C1 S2 Y6 in No. 12 was studied in r²SCAN+rVV10, where its log moment slope with log volume equals 1.32 and its hydrostatic bulk modulus equals 62.4 GPa. Within r2SCAN, Al3 Cu1 Pr1 in No. 107 is found to have a unscreened plasma energy of free electrons of 4.57 eV, a least unscreened plasma energy over polarisations of 4.02 eV, a lowest plasmon of 13.90 eV, a sunlight absorbed by an opaque piece of 40 %, a daylight through a 10 nm film of 18 % and a width of hyperbolic range of 0.00 eV. Within r2SCAN, F5 Lu1 Pb1 in No. 15 is found to have an energy above hull of 12 meV/atom, a cohesive energy of 5.27 eV/atom, a density of 8.32 g/cm³ and a formation energy with spin-orbit coupling of -3.560 eV/atom. C₁₈H₂₆CuN₄O₄S₂ in No. 2 was studied in HSE06, where its sizes of the largest moments within atomic spheres (Cu) equals 0.71 μB. F6 Hg1 Mg1 Pb1 in No. 163 was studied in r2SCAN, where its hole mass (in the ab plane) equals 1.6 m_e and its hole mass (along c) equals 1.5 m_e. ordered MgSe₀.₅S₀.₅ in No. 122 was studied in r2SCAN, where its field gradient Vzz (S) equals 0.49 ×10²¹ V/m², its field gradient's asymmetry (S) equals 0.00, its quadrupole coupling size (S) equals 0.819 MHz and its highest NQR line (S) equals 0.409 MHz. Within HSE06, Cs2 Ga1 Li3 Se4 in No. 72 is found to have a calculated least direct gap of 3.75 eV and a calculated band gap with spin-orbit coupling of 3.66 eV. Fe1 Ge2 Zr2 in No. 12 was studied in r2SCAN, where its largest spin moment within a sphere equals 2.23 μB.